DFT results

Co3Ag2Al (C2/m), (100) surface, 12.2 Å film
functional: SOGGA
remark: doubtful: it includes the strain energy of another functional's geometry
surface formation energy: 2.02 J/m^2